* short-circuited W(110)/Hf0.5Zr0.5O2(001)/W(110) capacitor with a polar Pca2_1 film, 8 cation planes thick, ordered alloy, bcc W strained to fit the film, abrupt single-domain model, polarization counted from cubic fluorite, with Sr in place of all the outermost cations and 1 O removed for each outermost cation at its top interface, polarized toward the top interface: LDA on r2SCAN+rVV10 geometries (remark: not checked against measurements; the film became distorted at an interface) top-interface n-type SBH change from its stoichiometric value 0.48 eV
* (0001)-oriented wurtzite Al0.67Sc0.33N between short-circuited titanium-terminated TiN(111) electrodes, 8 cation planes thick, ordered alloy with zigzag chains of the rarer cation, rock-salt TiN strained to fit the film, single domain, with 1/3 F added for each outermost cation at its top interface, polarized toward the top interface: LDA on r2SCAN+rVV10 geometries (remark: not checked against measurements; the electrode is strained by up to 5.6%) top-interface n-type SBH change from its stoichiometric value -0.50 eV
* (001)-oriented polar orthorhombic Hf0.5Zr0.5O2 (space group Pca2_1) between short-circuited tantalum-terminated TaN(111) electrodes, thickness 8 cation planes, ordered alloy, NaCl-type TaN strained to the film, abrupt single-domain model, cubic fluorite as the polarization reference, top interface with 1/2 additional O per outermost cation, polarization up (toward the top): TASK on r2SCAN+rVV10 geometries (remark: not checked against measurements; an electrode reconstructed; an electrode reconstructed in the reference capacitor) top-interface n-type SBH change from its stoichiometric value -0.84 eV
* a shorted capacitor of polar (Pca21) Hf0.5Zr0.5O2 (111) between Pt(111) electrodes, 6 cation planes thick, ordered alloy, fcc Pt strained to fit the film, abrupt single-domain model, polarization counted from cubic fluorite, with W in place of all the outermost cations and 1 O added for each outermost cation at its top interface, polarized away from the top interface: TASK on r2SCAN+rVV10 geometries (remark: not checked against measurements; an electrode reconstructed; sensitive to spin; the film became distorted at an interface; an electrode reconstructed in the reference capacitor) top-interface n-type SBH change from its stoichiometric value -0.22 eV
* a shorted capacitor of polar (Pca21) Hf0.5Zr0.5O2 (001) between Mo(110) electrodes, 8 cation planes thick, ordered alloy, bcc Mo strained to fit the film, abrupt single-domain model, polarization counted from cubic fluorite, with La in place of all the outermost cations and 1/2 O removed for each outermost cation at its top interface, polarized away from the top interface: PBEsol on r2SCAN+rVV10 geometries (remark: not checked against measurements) top-interface n-type SBH change from its stoichiometric value 0.68 eV